Computed values

SnCs2Cl3Br (I4mm), (100) surface plane, 8.2 Å film by HSE06 -> valence band maximum below the vacuum level 5.11 eV
Bi3AsTe3 (P21/m), (010) surface plane, 4.3 Å film by PBEsol -> valence band maximum below the vacuum level 4.70 eV
LiNa2PSe4 (I-4), (100) surface plane, 10.7 Å film by HISS -> valence band maximum below the vacuum level 6.48 eV
GaCa2GeAs (P21/m), (010) surface plane, 8.3 Å film by PBEsol -> valence band maximum below the vacuum level 3.79 eV
MnCaF6 (C2/m), (010) surface plane, 8.6 Å film by r2SCAN+rVV10 -> valence band maximum below the vacuum level 8.01 eV
CoAc4Cl5 (Immm), (100) surface plane, 4.0 Å film by r2SCAN+rVV10 -> valence band maximum below the vacuum level 2.69 eV
In2Te5 (C2/m), sheet, 4 layers by HSE06+D3 -> valence band maximum below the vacuum level 5.26 eV
TiK2F5 (Immm), (100) surface plane, 8.0 Å film by HSE06 -> valence band maximum below the vacuum level 3.52 eV
La2GeI2 (P-3m1), sheet, 3 layers by PBEsol+D3 -> valence band maximum below the vacuum level 4.84 eV
RbK2I3 (Immm), (100) surface, 10.0 Å film by r²SCAN -> valence band maximum below the vacuum level 5.57 eV
Rb2NaRhF6 (Fm-3m), (110) surface, 12.0 Å film by HSE06 -> valence band maximum below the vacuum level 6.54 eV
orthorhombic perovskite CrScO3, (001) surface plane, 10.0 Å film by PBEsol (remark: not the ground state) -> valence band maximum below the vacuum level 4.15 eV
Li5NBr2 (Immm), (010) surface plane, 14.9 Å film by r²SCAN -> valence band maximum below the vacuum level 3.10 eV
RbSb2 (C2/m), (110) surface plane, 8.0 Å film by PBEsol -> valence band maximum below the vacuum level 3.17 eV
Y2Ge3N4O3, (100)-oriented film, about 8 Å thick (on the ordered crystal's own axes), with P for the outermost N by HSE06 -> valence band maximum below the vacuum level 5.77 eV
InSe3 (P1), two-dimensional crystal, 2 layers by r2SCAN+D3(BJ)-ATM (remark: doubtful) -> valence band maximum below the vacuum level 5.02 eV
MnMg2Cl6, O_Cl center (next to 1 Mg and 2 Mn) in a sheet, 1 in 18 by HISS (remark: doubtful) -> valence band maximum below the vacuum level 7.96 eV
AlCuSe2 (P42/m), (101) surface plane, 16.7 Å film by PBEsol -> valence band maximum below the vacuum level 5.69 eV
CuC2NH2Br (P-1), sheet, 1 layer by rVV10 -> valence band maximum below the vacuum level 4.64 eV
BiYO3 (R-3), (0001) surface plane, 19.7 Å film by HSE06 -> valence band maximum below the vacuum level 6.90 eV
Zn3Hg2S5 (Imm2), (100) surface plane, 5.9 Å film by r²SCAN -> valence band maximum below the vacuum level 6.12 eV
CuLaCaTe3 (P21/m), (010) surface plane, 6.4 Å film by HSE06 -> valence band maximum below the vacuum level 4.57 eV
Zn2RbCsP2 (P-3m1), (11-20) surface plane, 10.2 Å film by HSE06 -> valence band maximum below the vacuum level 3.71 eV
InGaWO6 (P-421m), (100) surface, 4.7 Å film by HISS+SOC -> valence band maximum below the vacuum level 9.35 eV
InGaSeTe (P3m1), sheet, 2 layers by HISS (remark: doubtful) -> valence band maximum below the vacuum level 6.01 eV
BiSrF5 (C2/c), (010) surface plane, 8.0 Å film by PBEsol -> valence band maximum below the vacuum level 6.12 eV
ScOBr, Zr_Sc center in a sheet, 1 in 8 by r²SCAN (remark: doubtful) -> valence band maximum below the vacuum level 3.96 eV
Mg2SrO3 (Immm), (100) surface plane, 5.0 Å film by r²SCAN -> valence band maximum below the vacuum level 4.23 eV
Ga4N3P, (11-20) film, about 8 Å thick (on the ordered crystal's own axes), with Sb for the outermost P by PBEsol -> valence band maximum below the vacuum level 4.73 eV
Ti3MgO6, (11-20)-oriented film, about 8 Å thick (on the ordered crystal's own axes), with C for the outermost O by HISS -> valence band maximum below the vacuum level 5.52 eV
Pt2TiHfSe8, two-dimensional crystal by LDA -> valence band maximum below the vacuum level 5.52 eV
Ti2WSiC4 (P3m1), (11-20) surface plane, 6.5 Å film by r²SCAN -> valence band maximum below the vacuum level 3.94 eV